crystal; symmetry; case; functional; result
hafnium titanate; P21212; (102)-oriented surface; r2SCAN; ionization potential 7.83 eV
ScMnPt2; P4/mmm; neutral point defect V_Mn, under manganese-rich conditions; r2SCAN; formation energy 1.44 eV
RbCaVO4; P21/m; -; r2SCAN; calculated band gap E_g 4.44 eV
MgZnTi2O6; R3; (10-14)-oriented surface; r2SCAN+rVV10; specific surface energy 1.27 J m⁻²